Ba1 C1 I2 N2 Sr1 (Cm, monoclinic) | r2SCAN+rVV10 | volume: 28 Å³/atom